MoGe2C3 (P6_3mc); DFT-PBEsol; formation energy: 0.52 eV per atom
Ba4MgZr5O15 (Cmmm); DFT-r2SCAN; formation energy: -3.42 eV per atom
AlTaO4 (aluminium tantalate) (P-4m2); DFT-PBEsol; formation energy: -2.80 eV per atom
NdMnAl4 (Cmcm); DFT-PBE; formation energy: -0.30 eV per atom